Simulation summary

According to DFT (r2SCAN), Sc substituting for Nb (Sc_Nb) (7-fold site) in Nb5Te4 (space group I4/m) (1-in-15 replacement) (remark: doubtful: the cells may differ in a second way, such as a distortion that only some of them made, so their differences needn't come from the stated change) has an avg. dopant–NN distance (7 neighbors) of 2.975 Å.